DFT results

triclinic C26H8Br2F14N2O4 in P-1, triclinic, P = 2 GPa by HSE06+D3 (remark: doubtful) => hole eff. mass (directional harmonic avg.) 4.533 m_0
Ca2Ti2S3O3 in Fmm2 by GAM (remark: doubtful) => hole eff. mass (directional harmonic avg.) 0.483 m_0
rhombohedral Sn2HfPbO6 in R3, rhombohedral by rev-vdW-DF2 => hole eff. mass (directional harmonic avg.) 0.557 m_0
rhombohedral BaSrTl2I6 in R3, rhombohedral by r²SCAN => hole eff. mass (directional harmonic avg.) 1.016 m_0, median optical transition energy 6.241 eV